Computed values

Zn2SSe (space group R3m), neutral Va(Zn) (next to 1 S and 3 Se), 28-atom simulation cell, with respect to the elemental phases by PBE (remark: doubtful: it includes the strain energy of another functional's geometry) => E_form 3.11 eV
indium aluminum oxide InAlO3 (space group R3c) by PBE => mean atomic volume 10.5 Å3/atom